Calculated properties

formula  system  method  remark  result
N2 adsorbed on Mo(110) already carrying 2.9 (CH3)3CN adsorbates per square nanometre  slab cell with a surface area of 1.75 nm²  optB88-vdW//rev-vdW-DF2  the same calculation in rev-vdW-DF2 missed its lab check on clean surfaces  adsorption energy, with more negative values meaning stronger binding -1.37 eV
GeH4 adsorbed on hydroxylated β-Ga2O3(010), with 5.8 terminal OH and 5.8 bridging OH per nm²  coverage 0.73 per nm², intact  RPBE-D3//r2SCAN+rVV10  not checked against measurements  Ead (negative values indicate attraction to the surface) -0.28 eV
CH4 adsorbed on the unterminated zinc blende ZnS(110) surface  molecular adsorbate, areal density 0.82 nm⁻²  rev-vdW-DF2//r2SCAN+rVV10  the same calculation in r2SCAN+rVV10 missed its lab check  Ead (negative values indicate attraction to the surface) -0.16 eV
IrO2 adsorbed on Ir(100)  -  r2SCAN+rVV10//rev-vdW-DF2  the same calculation in rev-vdW-DF2 missed its lab check  adsorption energy, with more negative values meaning stronger binding -5.47 eV; formation energy relative to Ir(s), H2O(g) and H2(g) 1.39 eV
Si2H6 on Ni-terminated δ-Ni2Si(100) (b < a < c setting) with 2.9 PF3 nm⁻² preadsorbed  slab cell with a surface area of 1.05 nm²  RPBE//rev-vdW-DF2  the same calculation in rev-vdW-DF2 missed its lab check on clean surfaces; the layer rearranges into a higher form than its reference, and a lower one may exist; it may split as it lands  adsorption energy, with more negative values meaning stronger binding -1.46 eV; change in adsorption energy relative to the clean surface (positive = weaker binding) 0.59 eV
Ru(EtCp)2 adsorbed on fluorinated rutile TiO2(110), with 5.2 terminal F and 5.2 bridging F per nm²  coverage 0.87 per nm², intact  r2SCAN+rVV10  not checked against measurements; the gap nearly closes, so it's sensitive to the cell and method; depends on the slab's thickness; the surface is metastable, as it has a lower form  Ead (negative values indicate attraction to the surface) -1.42 eV
SiH(NMe2)3 adsorbed on bare wurtzite ZnO(10-10)  molecular adsorbate, areal density 0.75 nm⁻²  rev-vdW-DF2//r2SCAN+rVV10  not checked against measurements; partly dissociated, with a bond stretched by over 18%; at best metastable, as a reacted form is lower in r2SCAN+rVV10  Ead (negative values indicate attraction to the surface) -2.03 eV
N2H4/Ta(110), clean surface  molecular adsorbate, areal density 0.81 nm⁻²  r2SCAN+rVV10  this method missed its lab check  Ead (negative values indicate attraction to the surface) -1.89 eV
Al(C2H5)3 adsorbate on the aluminum-terminated (110) face of Al3Ti already covered by 17.1 additional aluminum atoms per square nanometer  slab cell with a surface area of 1.4 nm²  RPBE//rev-vdW-DF2  the same calculation in rev-vdW-DF2 missed its lab check on clean surfaces  adsorption energy, with more negative values meaning stronger binding 0.20 eV
CH3 adsorbed on the Br-precovered (8.6 nm⁻²), Al/Sc-terminated Al3Sc(111) surface  slab cell with a surface area of 1.16 nm²  r2SCAN+rVV10//rev-vdW-DF2  the same calculation in rev-vdW-DF2 missed its lab check on clean surfaces  adsorption energy, with more negative values meaning stronger binding -1.28 eV; change in adsorption energy relative to the clean surface (positive = weaker binding) 0.79 eV
CH3CH(CH3)NCCH2(ads) on the mixed Ni–Si termination of NiSi(010) (unit cell edges b < a < c)  -  optB88-vdW//rev-vdW-DF2  the same calculation in rev-vdW-DF2 missed its lab check  adsorption energy, with more negative values meaning stronger binding -2.90 eV; formation energy taking CH4(g), NH3(g) and H2(g) as reference states 3.18 eV
Al(C2H5)3 on Al/Ir-terminated IrAl(110) with 2.9 preadsorbed CH2CHCH2 per nm²  slab cell with a surface area of 1.02 nm²  r2SCAN+rVV10//rev-vdW-DF2  the same calculation in rev-vdW-DF2 missed its lab check on clean surfaces; an adsorbed state may be short-lived; it may split as it lands  adsorption energy, with more negative values meaning stronger binding -1.24 eV
Si2Cl6 on Si-terminated PtSi(011) (cell axes b < a < c) pre-covered with 15.8 Si/nm²  slab cell with a surface area of 1.58 nm²  RPBE//rev-vdW-DF2  the same calculation in rev-vdW-DF2 missed its lab check on clean surfaces; the search may have missed a lower arrangement of the layer  adsorption energy, with more negative values meaning stronger binding 0.47 eV; change in adsorption energy relative to the clean surface (positive = weaker binding) 0.12 eV
C2H6 adsorbed on fluorinated bixbyite In2O3(111), with 3.4 bridging F per nm²  coverage 0.56 per nm², intact  HSE06-D3//r2SCAN+rVV10  not checked against measurements  Ead (negative values indicate attraction to the surface) -0.45 eV
WOCl4/NH-terminated TiN(111), NH filling the next N layer  molecular adsorbate, areal density 1.08 nm⁻²  r2SCAN+rVV10  not checked against measurements; an idealized termination  Ead (negative values indicate attraction to the surface) -2.17 eV
AlH(CH3)2 on Al/Ni-terminated NiAl(110) + 3.0 Me-amd/nm² precoverage  1.64 nm² cell, Me-amd: N,N'-dimethylacetamidinate  r2SCAN+rVV10//rev-vdW-DF2  the same calculation in rev-vdW-DF2 missed its lab check on clean surfaces  adsorption energy, with more negative values meaning stronger binding -1.43 eV
atomic F adsorbed on Si-terminated MnP-type RhSi(011) (axes b < a < c) precovered with 15.2 Si per nm²  slab cell with a surface area of 1.58 nm²  RPBE//rev-vdW-DF2  the same calculation in rev-vdW-DF2 missed its lab check on clean surfaces  adsorption energy, with more negative values meaning stronger binding -5.10 eV; change in adsorption energy relative to the clean surface (positive = weaker binding) -0.01 eV
CH4(ads) on the mixed Sc–Si termination of ScSi(010) (unit cell edges c < a < b)  -  rev-vdW-DF2  this method missed its lab check  adsorption energy, with more negative values meaning stronger binding -0.26 eV
WF6 adsorbed on InP(100)-(2×2), ending in P dimers with one H each  molecular adsorbate, areal density 0.72 nm⁻²  rev-vdW-DF2//r2SCAN+rVV10  not checked against measurements  Ead (negative values indicate attraction to the surface) -0.40 eV
Ru(C6H6)(tmm) adsorbed on Ru(0001) precovered with 7.5 NH per nm²  1.59 nm² cell, tmm: trimethylenemethane  rev-vdW-DF2  this method missed its lab check on clean surfaces; the layer has a lower arrangement that the search missed  adsorption energy, with more negative values meaning stronger binding -0.89 eV; change in adsorption energy relative to the clean surface (positive = weaker binding) 0.85 eV
W(CO)6 on GaN(0001) terminated by a 3:1 mix of OH and H2O on the top Ga atoms  molecular adsorbate, areal density 0.95 nm⁻²  RPBE-D3//r2SCAN+rVV10  not checked against measurements; the slab has an unscreened polarization field; the surface is metastable, as it has a lower form  Ead (negative values indicate attraction to the surface) -0.38 eV
atomic N on NH2-functionalized α-cristobalite SiO2(101) (4.9 NH2/nm²)  areal density of adsorbates: 0.61 nm⁻²  r2SCAN+rVV10  not checked against measurements; the surface is metastable, as it has a lower form; at best metastable, as a reacted form is lower in r2SCAN+rVV10  Ead (negative values indicate attraction to the surface) -0.32 eV; adsorption energy referenced to half a gas-phase N2 molecule 4.47 eV
CoCl2 on Co/Si-terminated CoSi(100) with 3.4 preadsorbed N(CH3)2 per nm²  slab cell with a surface area of 1.17 nm²  rev-vdW-DF2  this method missed its lab check on clean surfaces  adsorption energy, with more negative values meaning stronger binding -3.38 eV; change in adsorption energy relative to the clean surface (positive = weaker binding) 0.60 eV
Hf(NMe2)4 adsorbed on GaAs(110), with one OH on each top Ga and one H on each top As  coverage 0.74 per nm², intact  RPBE-D3//r2SCAN+rVV10  not checked against measurements; the surface is metastable, as it has a lower form; at best metastable, as a reacted form is lower in r2SCAN+rVV10; a bond of the surface opens  Ead (negative values indicate attraction to the surface) -1.52 eV
WF6 on clean α-Al2O3(1-102)  molecular adsorbate, areal density 0.82 nm⁻²  r2SCAN+rVV10  not checked against measurements; partly dissociated, with a bond stretched by over 18%; a bond of the surface opens  Ead (negative values indicate attraction to the surface) -3.39 eV
atomic N adsorbed on Si(111), with one F on each top Si atom  areal density of adsorbates: 0.87 nm⁻²  r2SCAN+rVV10  not checked against measurements; an idealized termination  Ead (negative values indicate attraction to the surface) -4.33 eV; adsorption energy referenced to half a gas-phase N2 molecule 0.46 eV
hexafluoroacetylacetone (enol) adsorbed on bare hexagonal La2O3(0001)  molecular adsorbate, areal density 0.83 nm⁻²  ωB97M-V//r2SCAN+rVV10  not checked against measurements  Ead (negative values indicate attraction to the surface) -2.53 eV
CH4 adsorbed on Si-terminated NbSi2(10-12) precovered with 15.6 Si per nm²  1.53 nm² cell  optB88-vdW//rev-vdW-DF2  the same calculation in rev-vdW-DF2 missed its lab check on clean surfaces; an adsorbed state may be short-lived; the layer has a lower arrangement that the search missed; the layer is metastable  adsorption energy, with more negative values meaning stronger binding -0.28 eV; change in adsorption energy relative to the clean surface (positive = weaker binding) -0.10 eV
Si2Cl6 adsorbed on Si-terminated C54-TiSi2(111) precovered with 8.8 CH3 per nm²  1.36 nm² cell  r2SCAN+rVV10//rev-vdW-DF2  the same calculation in rev-vdW-DF2 missed its lab check on clean surfaces; the surface itself rearranges; may include a further rebuilding of the surface  adsorption energy, with more negative values meaning stronger binding -0.45 eV; change in adsorption energy relative to the clean surface (positive = weaker binding) 0.05 eV
dimethylbis(dimethylamino)silane on a bare Pd(111) slab  molecular adsorbate, areal density 0.95 nm⁻²  vdW-DF2  the same calculation in r2SCAN+rVV10 missed its lab check  Ead (negative values indicate attraction to the surface) -1.00 eV
CO on Al/Rh-terminated RhAl(110) with 5.9 preadsorbed Al(CH3) per nm²  slab cell with a surface area of 1.01 nm²  RPBE//rev-vdW-DF2  the same calculation in rev-vdW-DF2 missed its lab check on clean surfaces; the layer rearranges into a higher form than its reference, and a lower one may exist  adsorption energy, with more negative values meaning stronger binding -0.37 eV; change in adsorption energy relative to the clean surface (positive = weaker binding) 1.15 eV
CO adsorbed on Ru/Si-terminated CsCl-type RuSi(110) precovered with 12.3 O per nm²  0.97 nm² cell  r2SCAN+rVV10//rev-vdW-DF2  the same calculation in rev-vdW-DF2 missed its lab check on clean surfaces; the surface itself rearranges; the layer rearranges into a lower form than its reference; the search may have missed a lower arrangement of the layer; may include a further rebuilding of the surface  adsorption energy, with more negative values meaning stronger binding -0.95 eV; change in adsorption energy relative to the clean surface (positive = weaker binding) 0.92 eV